Simulation summary

At the MACE-MPA-0 (machine-learned potential) level, Ta6CN2 [P312, No. 149] shows a K0 of 295 GPa.
At the PBE level, Sb_{Nb} in a sheet of niobium ditelluride (substitution level 1/12) shows an electron work function of 5.02 eV.